First-principles data

- VInO3 (R3c): HSEsol calculated bandgap 1.87 eV
- FrNa2P (Pmmn), (100) surface, 5.0 Å film: HSE12s calculated bandgap 0.53 eV
- Li4Cd2Si2SeS5Te2 (P1): hybrid DFT (HSE06) calculated bandgap 2.69 eV
- InAlO3 (R3c), (11-20) surface, 5.1 Å film: hybrid DFT (HSE06) calculated bandgap 3.16 eV
- TaPtSe3Te (Cm), free-standing 2D crystal, 2 layers: r2SCAN+SOC calculated bandgap 0.00 eV
- Ag7PdAl (Imm2): DFT (r2SCAN) calculated bandgap 0.00 eV
- Cu2HgSiS4 (I-42m): M08-HX calculated bandgap 4.31 eV
- SrCuInS3 (P2_1/m), (010) surface, 7.8 Å film: HISS calculated bandgap 3.04 eV
- Sc2IrAg (Fm-3m), (110) surface, 4.6 Å film: HSE12s+SOC calculated bandgap 0.00 eV
- Y3PTe2 (P-3m1), (10-10) surface, 10.7 Å film: DFT (r2SCAN) calculated bandgap 0.00 eV
- Hf3Ti2S4Se6 (Cm): r2SCAN+D3(BJ) calculated bandgap 0.30 eV
- SnHg3S4 (I-42m): DFT (r2SCAN) calculated bandgap 0.69 eV